Calculated properties

crystal & symmetry & system & functional & remark & result \\
\hline
tetragonal Hf$_{5}$Ru$_{4}$V & P4/mmm & (1 1 0) facet, 9.1 Å film & PBEsol & doubtful & N(E) within ~0.2 eV of E$_{F}$ 0.729 states/eV per atom; spin polarization ratio near the Fermi energy 1.12 %; maximum local spin moment 1.627 μ_B \\
monoclinic MoS$_{2}$Se$_{2}$W & P2/m & 2D form, 1 layer & HSE06+D3 & - & cleavage energy 0.36 J m-2 \\